Within HSE06 on r²SCAN geometries, a Zn atom (bonded to 4 O; 2.36 Å from the defect) at an O vacancy holding two H (charge 0; as two H on metals; the missing O was bonded to 4 Zn; nearest metals Zn at 2.0 Å, Zn at 2.1 Å, Zn at 2.4 Å, Zn at 2.8 Å and Zn at 2.9 Å) in a-GaZnO (Ga:Zn = 1:5) (remark: such values missed their lab check; a learned potential made the glass; includes a lasting rearrangement of the glass) is found to have a ⁶⁷Zn quadrupolar coupling constant C_Q of 38.2 MHz.